Simulation summary

According to r2SCAN+rVV10, a-Si₀.₆₂K₀.₂₉B₀.₀₉O₁.₅₂ (remark: a learned potential made the glass) has a mean bond length of 2.104 Å and a formation energy of -2.81 eV/atom.